DFT results

The reaction O-H* + RuCp2 → O-Ru(C5H5)* + CpH (RuCp2 = bis(cyclopentadienyl)ruthenium) at a full inhibitor layer of acetic acid (bound by AcOH + OH* → C2H3O2* + H2O; 3.4 per nm²) on OH-terminated amorphous SiO₂ (4.1 OH nm⁻²) (surface cell area 1.45 nm²) was studied in ωB97M-V//r2SCAN+rVV10 (remark: not checked against measurements; an unconfirmed saddle; one patch of a glass that a learned potential made; the slab has a lower form), where its transition-state energy referenced to the reactants at infinite separation equals 2.78 eV, its energy barrier with respect to the adsorbed state equals 3.53 eV and its increase in TS energy caused by the inhibitor, relative to the uninhibited surface, each at its best site equals 1.97 eV.
The reaction Mo(cht)(CO)3 → Mo(cht)(CO)2* + CO* (Mo(cht)(CO)3 = tricarbonyl(cycloheptatriene)molybdenum) at a full inhibitor layer of bis(dimethylamino)dimethylsilane (bound by SiMe2(NMe2)2 → SiC4H12N* + C2H6N*; 1.3 per nm²) on clean (110) facet of W (surface cell area 1.48 nm²) was studied in rev-vdW-DF2//r2SCAN+rVV10 (remark: not checked against measurements; from a constrained structure, not a true saddle; the inhibitors move aside, over an unknown barrier; the top may be a constrained point on the way into the layer), where its transition-state energy referenced to the reactants at infinite separation equals 1.42 eV and its increase in TS energy caused by the inhibitor, relative to the uninhibited surface, each at its best site equals 6.64 eV.